When CuGePS in R3m, no. 160 is calculated with HSE, the calculated energy band gap is 0.64 eV.

We ran G0W0 with spin-orbit coupling on In2AsP in P-4m2, no. 115 and found that its calculated energy band gap is 0.83 eV.

We ran r²SCAN+rVV10 on the (10-11) face of LiAcBi in P-6m2, no. 187 and found that its surface energy γ is 0.81 J/m².

We ran r²SCANh on Cd3PI3 in Pm, no. 6 and found that its ε_inf is 4.87, its lowest optical phonon frequency ω_opt(Γ) is 24 cm⁻¹ and its highest zone-centre vibrational frequency including the LO shift is 354 cm⁻¹.

When ZnIn2GeN4 in I-42m, no. 121 is calculated with a photodiode's simulation (drift-diffusion, with HSE06's gap and carriers and r²SCAN's spectrum), the efficiency-bandwidth product is 0.00 GHz and the quantum efficiency η at λ = 980 nm is 0.00 %.

We ran r²SCAN on the (01-14) face of Mn6Co5Ge in P3m1, no. 156 and found that its surface energy γ is 2.20 J/m².

We ran r²SCAN, quasi-harmonic to first order on YFe4Al in F-43m, no. 216 and found that its r2SCAN-calculated average linear thermal expansivity at T = 300 K is 11.53 ppm/°C, its mean αL (r²SCAN, 300–1000 K) is 11.9 ppm/°C, its r2SCAN Grüneisen parameter γ at 300 K is 1.26 and its (∂P/∂T)_V at 300 K (r2SCAN) is 3.35 MPa/K.

When Ag2CdO4 in I4_1/a, no. 88 is calculated with r²SCAN+U, the shear elastic modulus is 45 GPa and the Young modulus is 121 GPa.

We ran r²SCAN+rVV10 on Cu2MgSiSe2S2 in Pmn2_1, no. 31 and found that its bulk modulus B0 is 75 GPa.

When Fe3Pd4 in C2/m, no. 12 is calculated with r²SCAN, the hyperbolic bandwidth is 0.00 eV, the chroma √(a*² + b*²) is 3, the CIE 1976 lightness (L*) is 83, the a* value is 0.00, the yellowness (b*) is 3 and the minimum plasma energy over polarizations is 5.08 eV.

When SrSc2O2 in I4/mmm, no. 139 is calculated with GGA-PBEsol, the formation energy from the elements is -2.29 eV/atom.

When CaSc4Au5 in P4/mmm is calculated with r²SCAN, the volume per atom is 20.1 Å^3/atom.

When Nd2GaSe in Cmcm, no. 63 is calculated with r²SCAN+rVV10 (remark: without scattering by electrons; metallic, and in good metals electrons carry most of the heat; the lattice part leaves out scattering by electrons, so may be too high), the aa component of the lattice thermal conductivity tensor at 300 K (BTE with r2SCAN force constants) is 7.33 W m-1 K-1, the κL along b at 300 K (r2SCAN, phonon BTE) is 3.53 W m-1 K-1, the phonon thermal conductivity along the c axis at 300 K from r2SCAN Boltzmann transport calculations is 7.29 W m-1 K-1, the average LTC at 300 K excluding isotope scattering, from r2SCAN Boltzmann transport calculations is 6.20 W m-1 K-1 and the LTC in the direction of easiest heat flow at 300 K from the phonon Boltzmann equation at the r2SCAN level is 7.33 W m-1 K-1.

When P2Se3 in P21/c is calculated with HSE06+D3, the formation energy from the elements is -0.06 eV/atom.

We ran r²SCAN+DMFT at 600 K with a fixed double counting, paramagnetic, with an assumed rate for phonons on full-Heusler Cu2MnSn and found that its ρ(T = 600 K) calculated within DMFT is 148 μΩ-cm and its thermoelectric power calculated within DMFT at 600 K is 9.7 uV/K.

When MgBeGe2P4 in I-4 is calculated with phonons at Γ and the response to a field (r²SCAN), the static permittivity entered in the AMSET transport calculation is 11.0 and the effective POP energy is 50 meV.

We ran r²SCAN on Mg2NiIn8 in P4/mmm, no. 123 and found that its theoretical density is 6.80 g/cc, its energy above the convex hull of competing phases is 36 meV per atom, its cohesive energy (E_coh) is 2.56 eV/atom and its density of states at the Fermi level is 0.41 per eV per atom.

When PTeS3 in P2_1/m, no. 11 is calculated with Meep, on r²SCAN+rVV10, the extinction ratio of the wire grid at 193 nm is 22.6 dB and the WGP transmittance at 193 nm is 27 %.

When Tl6Si2O7 in P-3, no. 147 is calculated with G₀W₀@r²SCAN, the calculated difference between the direct and fundamental G0W0 band gaps without excitonic effects is 0.00 eV.

We ran r²SCAN+U on CuAs2O6 in C2/m and found that its theoretical density is 5.76 g/cc and its energy above the convex hull of competing phases is -16 meV per atom.

We ran r²SCAN on TmIrSn in P-62m and found that its bulk modulus B0 is 135 GPa.

We ran phonons at Γ and the response to a field (r²SCAN+rVV10) on NaInSn2 in P212121 (temperature: 300, carriers: holes, doping: 19) and found that its static permittivity entered in the AMSET transport calculation is 26.4 and its effective POP energy is 11 meV.

We ran Boltzmann equation in r²SCAN+U on CaCoSi2O6 in C2/c and found that its proportion of κ_lat due to intermode phonon tunnelling at 300 K (Boltzmann transport, r²SCAN+U) is 7.79 % and its r2SCAN+U BTE mode-averaged phonon linewidth normalized by frequency at 300 K is 1.50 %.

When CuAu-ordered InAlAs2 in P-4m2 is calculated with r²SCAN, the volume per atom is 25.5 Å^3/atom.

We ran r²SCAN+rVV10 on the (100) surface of Nd2O2(CO3) in Cmcm and found that its surface energy γ is 0.93 J/m².

We ran r²SCAN on CuPdO2 in Pmmm, no. 47 and found that its theoretical density is 7.19 g/cc, its cohesive energy (E_coh) is 4.08 eV/atom and its density of states at the Fermi level is 0.281 per eV per atom.

We ran r²SCAN on YFe6Ga6 in Immm and found that its bulk modulus B0 is 127 GPa.

When the (102) face of Hf2Zn in I4/mmm, no. 139 is calculated with r²SCAN, the electron work function is 4.12 eV.

We ran r²SCAN on the (121) face of Mg2Pd6P in Immm, no. 71 and found that its surface energy γ is 1.35 J/m².

When InGeO3 in P-31m, no. 162 is calculated with HSEsol, the formation energy from the elements is -1.69 eV/atom.

We ran AMSET (on r²SCAN's bands) on BaGe4O9 (barium tetragermanate) in P321, no. 150 (wavelength: 193, thickness: 2000, diameter: 50, bias: 3, gap: HSE06, bands: semilocal, shift: 0.98) (remark: with an input set by hand) and found that its μe in the photodiode is 33.4 cm²/(V s) and its μp in the photodiode is 1.0 cm²/(V s).

We ran r²SCAN+rVV10 on Zr3WN6 in Cmc2_1, no. 36 and found that its shear elastic modulus is 84 GPa and its Young modulus is 219 GPa.